Crystal; Symmetry; System; Theory; Remark; Result; lab value
tetragonal RhPtAl₂; P4/mmm, tetragonal; (110)-oriented surface, film thickness 6.6 Å; DFT (LDA); -; surface energy per unit area 1.65 J/m²; -
monoclinic Ta₃Nb₄VN₈; Cm, monoclinic; neutral vanadium on the Nb site (site 4 of 4), 32 atoms/cell; r2SCAN+SOC; -; near-Fermi-level density of states (DOS, window half-width ≈ 0.4 eV) 0.099 states/eV per atom; -
rhombohedral CsTlPb₂F₆; R3, rhombohedral; neutral Pb monovacancy (site 2 of 2), supercell size: 30 atoms, reference: pure elements; DFT-r2SCAN; doubtful: it includes the strain energy of another functional's geometry; E_form 4.16 eV; -
monoclinic YNbO₄ (yttrium niobate); P2/c, monoclinic; neutral native Y interstitial, supercell size: 24 atoms, reference: pure elements; PET-OMat-S (machine-learned potential); -; E_form 2.14 eV; -
tetragonal ordered Sn₀.₂₅Si₀.₂₅Ge₀.₅; I-42d, tetragonal; (110)-oriented surface, film thickness: 6.3 Å, termination: H; DFT (LDA); -; E_vac − E_CBM 3.62 eV; -
rhombohedral NaLiTaNbO₆; R3, rhombohedral; Ca incorporated on the Na sublattice, sublattice concentration 1/4; DFT-PBE; -; "unit-cell parameter a 5.423 Å; unit-cell parameter c 13.86 Å; average nearest-neighbor distance at the 6-coordinate dopant site 2.444 Å; relative variation of the volume per atom 0.729 %"; -
monoclinic InGa₂AlSb₂As₂; Cm, monoclinic; -; DFT (LDA); -; V/N 26.2 Å³/atom; -
WMo3S4Se4; P3m1; -; GFN1-xTB (tight binding); doubtful: it relaxed to a cell whose proportions differ from the given one's by over 8%; "theoretical widest band gap in the vicinity of the Fermi level 0.802 eV; theoretical energy gap between occupied and unoccupied states 0.802 eV"; -
AgCu2; P-3m1; (11-20) surface, 6.7 Å film; DFT-r2SCAN; -; "mean nearest-neighbour distance 2.495 Å; distance between the top and bottom atomic planes of the slab 5.726 Å; minimum distance between any two atoms 2.410 Å"; -
rhombohedral Cs₂O (caesium oxide); R-3m, rhombohedral; (11-20)-oriented surface, film thickness 4.3 Å; HSE06@PBE; -; E_vac − E_VBM 3.15 eV; -
ZnCl2; Pna21; (100) surface, 6.4 Å film; RPBE; -; theoretical band gap 4.76 eV; -
hexagonal NaBaP; P-62m, hexagonal; (10-10)-oriented surface, film thickness 20.4 Å; r2SCAN+D3(BJ)-ATM; -; E_vac − E_CBM 1.47 eV; -
YSc2In2N5; R-3m; Al substituting for In, 1 in 6; DFT-PBE; -; substitution energy -2.13 eV; -
trigonal InGaPAs; P3m1, trigonal; (11-20)-oriented surface, film thickness 8.1 Å; DFT-PBEsol; -; E_vac − E_VBM 5.23 eV; -
hexagonal MgS (magnesium sulphide); P6₃mc, hexagonal; neutral Mg monovacancy (site 1 of 4), 48 atoms/cell; DFT-PBEsol; -; "average outward relaxation of the first-neighbor shell around the defect 0.028 Å; largest displacement magnitude among host-lattice atoms 0.077 Å"; -
CuPt-ordered In₀.₅Ga₀.₅P; -; (11-20)-oriented surface, film thickness 4.0 Å; DFT-PBE; -; E_vac − E_VBM 5.51 eV; -
ordered Mg₀.₅Zn₀.₅; -; slab cut parallel to the (100) plane, thickness ≈ 8 Å, indexed as {11-20} in the underlying hexagonal cell; AM05; -; work function Φ 2.94 eV; -
Ti₂InC MAX phase; -; (11-20)-oriented surface, film thickness 7.8 Å; DFT-PBE; -; theoretical band gap 0.00 eV; bulk Ti2InC (P63/mmc): band gap 0 eV (a metal, no gap)
trigonal ordered GaSe₀.₈₇₅S₀.₁₂₅; P3m1, trigonal; neutral Se monovacancy (site 7 of 7), 48 atoms/cell; PBE+D3(BJ); -; "average outward relaxation of the first-neighbor shell around the defect -0.363 Å; largest displacement magnitude among host-lattice atoms 0.365 Å"; -
3R-MoS2; R3m; sheet, 1 layer; rev-vdW-DF2; -; direction-averaged hole mass mh (harmonic mean) 0.585 mₑ; -
rhombohedral InTe (indium monotelluride); R3m, rhombohedral; nanosheet, 3 ML; HSE06@PBE; doubtful; E_vac − E_VBM 5.09 eV; -
monoclinic Al₃PAsSb; Cm, monoclinic; -; RPBE+D3; -; "theoretical widest band gap in the vicinity of the Fermi level 0.944 eV; theoretical energy gap between occupied and unoccupied states 0.944 eV"; -
alumotantite (aluminium tantalate); -; (010)-oriented surface, film thickness 5.6 Å; PBE0@PBE; -; theoretical Eg^dir 7.070 eV; -
orthorhombic Ta₂O₅ (tantala); Cmmm, orthorhombic; neutral Ta monovacancy, biaxially strained by +1.5% in the (001) plane, cell of 42 atoms; DFT-PBE; doubtful; "net spin magnetic moment per cell 4.988 μ_B; highest spin magnetic moment among all atomic sites 1.157 μ_B"; -
rhombohedral ZnSiN₂ (zinc silicon nitride); R3m, rhombohedral; (11-20)-oriented surface, film thickness 7.7 Å; PBE0@PBE; -; theoretical band gap 3.21 eV; -
orthorhombic SiO₂ (silicon dioxide); Pna2₁, orthorhombic; (010)-oriented surface, film thickness 10.6 Å; DFT-r2SCAN; doubtful: it includes the strain energy of another functional's geometry; surface energy per unit area 2.16 J/m²; SiO2 (amorphous): mean surface energy 0.27 J/m² (surface enthalpy)
Fe2PtNi9; P4/mmm; -; DFT-r2SCAN; doubtful: it includes the strain energy of another functional's geometry; formation energy -0.10 eV/atom; -
monoclinic NiCu₃; C2/m, monoclinic; (010)-oriented surface, film thickness 7.5 Å; EAM (force field); -; surface energy per unit area 2.44 J/m²; -
tetragonal SrRu₂As₂; I4/mmm, tetragonal; (100)-oriented surface, film thickness 8.3 Å; DFT-r2SCAN; -; surface energy per unit area 1.50 J/m²; -
Sn2GeSe6; C2/m; sheet, 1 layer; DFT-r2SCAN; -; E_vac − E_VBM 6.14 eV; -
Pt3Se4Te2; P3m1; -; PBE+D3(BJ); -; near-Fermi-level density of states (DOS, window half-width ≈ 0.2 eV) 0.338 states/eV per atom; -
1T-titanium diselenide; -; neutral Se monovacancy, supercell size: 27 atoms, chemical potential limit: Ti-rich; PBE+D3(BJ); -; E_form 0.72 eV; -